Calculated properties

According to SevenNet-0 (machine-learned potential), rhombohedral Sr₂BiSbO₆ (R3̄) has a lowest optical phonon at the zone centre (negative if imaginary) of 78.41 cm⁻¹.

At the rSCAN level, rhombohedral In₇N₃Sb₄ (R3) shows a density of states within about 0.4 eV of the Fermi level of 0.210 states/eV per atom.

At the DFT-PBEsol level, Ba2Sr2AsBiO (Imm2) (remark: doubtful) shows a mean electronic relative permittivity of 9.732 and a long-wavelength refractive index (mean over directions) of 3.120.

According to DFT-r2SCAN, monoclinic MgAgAl₄ (C2/m) (remark: without LO-TO splitting) has a highest zone-center phonon of 314 cm-1.

According to DFT-HSE06, rhombohedral Ga₃Al₂PAs₄ (R3m) (under uniaxial strain of -2.4% in the [112̄0] direction) has a lowest optical phonon at the zone centre (negative if imaginary) of 48.23 cm⁻¹.

According to r2SCAN+SOC, trigonal In₂GaPSb₂ (P3m1) has a volume of 30 Å³/atom.

At the DFT-PBEsol level, monoclinic MgCd₃Te₃S (Cm) (remark: doubtful) shows a static dielectric constant of 10.

According to MS0, trigonal BaZrAs₂O₈ (P3̄) has a calculated band gap of 4.6 eV.